Computed values

Crystal	Symmetry	Case	Theory	Remark	Result
CaCoRuGe2	No. 119	-	r2SCAN	-	ρλ along the c-axis 11.78 10⁻¹⁶ Ω m²
Y2Rh4Al3Ga	No. 38	-	LDA	-	density of states within about 0.4 eV of the Fermi energy 0.492 states/eV per atom
Hf2AlB6	No. 191	-	HSE06	without LO-TO splitting	ω_max(Γ) 905 cm-1
Sn3S2BrCl	No. 8	-	LDA	doubtful: it relaxed to a cell whose proportions differ from the given one's by over 8%	hole conductivity effective mass (directional harmonic mean) 0.343 mₑ
Cd3In3P3Se2S	No. 8	under 0.5 GPa pressure	PBEsol	-	frequency of the lowest Γ-point optical mode (negative values denote imaginary frequencies) 42.04 cm-1
Mg2NH	No. 166	-	RPA@r2SCAN	-	E_f -0.65 eV/atom
MgZn4Se2Te3	No. 160	-	PET-OMat-S (machine-learned potential)	-	E_f -0.61 eV/atom
MnMoS4	No. 10	-	rev-vdW-DF2+SOC	-	density of states within about 0.4 eV of the Fermi energy 0.649 states/eV per atom; maximum site-projected spin moment 2.751 μ_B; largest single-atom μ_orb (magnitude) 0.005 μ_B
CaGaAlSe2S2	No. 4	(010)-plane biaxial strain: -0.8%	LDA	-	cell volume per atom 23.0 Å3/atom
Ti2AgAl8	No. 123	-	r2SCAN	-	density of states within about 0.4 eV of the Fermi energy 0.378 states/eV per atom
PtNiSi	No. 129	-	r2SCAN+rVV10	-	cell volume per atom 12.5 Å3/atom
RuCoNiAl3	No. 99	(110)-plane biaxial strain: -2%	HSE03	-	density of states within about 0.2 eV of the Fermi energy 0.212 states/eV per atom; total energy per atom referenced to zero strain 13.63 meV/atom; mean in-plane stress σ_∥ (positive = tensile) -9.458 GPa